BaCaN4 [C2] by WC → lowest zone-center optical phonon frequency (negative if imaginary) 123.8 cm⁻¹
CuCo2Al3 [P4/mmm], on the lattice of AgCo2Al3 by WC → DOS within ~0.2 eV of E<sub>F</sub> 0.458 states/eV per atom
TiSi<sub>3</sub>C<sub>4</sub> [Amm2], -2% (001) biaxial strain by mBEEF → volume 10.7 Å^3/atom
CdSiN<sub>2</sub> [I-42d], at 2 GPa by r2SCAN → lowest zone-center optical phonon frequency (negative if imaginary) 128.7 cm⁻¹, average lattice thermal conductivity at room temperature 26.34 W/m·K, basal-plane (⊥ c) lattice thermal conductivity at room temperature 27.04 W/m·K, c-axis κ<sub>lat</sub> at room temperature 24.92 W/m·K, average lattice thermal conductivity of the isotopically pure crystal at room temperature 28.07 W/m·K
Hf2Mn3Ga [R-3m] by PBEsol → heat of formation -0.34 eV/atom
CaInAlGe2 [P3m1] by HISS → volume 23.3 Å^3/atom
Ba<sub>2</sub>Ag<sub>2</sub>SeTeH<sub>2</sub> [P4mm], in the unit cell of Ba<sub>2</sub>Ag<sub>2</sub>SeTeF<sub>2</sub> by r2SCAN (remark: without LO-TO splitting) → highest optical phonon frequency at Γ 811 cm⁻¹
Ca6Mg2O [Fm-3m] by HSE06 (remark: doubtful: it includes the strain energy of another functional's geometry) → heat of formation -0.64 eV/atom